formula; case; method; remark; shortest Si-Nb distance (adsorbate Si, surface Nb) [Å]; shortest H-Nb distance (adsorbate H, surface Nb) [Å]; shortest Cl-Nb distance (adsorbate Cl, surface Nb) [Å]; max. Si-H bond length (adsorbate) [Å]; Si–Cl bond distance in the adsorbate [Å]
SiH2Cl* on NbSi2(10-12) (Si-terminated) with 16.9 Nb per nm² pre-adsorbed; surface cell area 1.53 nm²; rev-vdW-DF2; "the surface itself rearranges; the layer rearranges into a lower form than its reference; an adsorbed state may be short-lived; the layer is metastable"; 2.55; 2.08; 2.52; 1.61; 2.32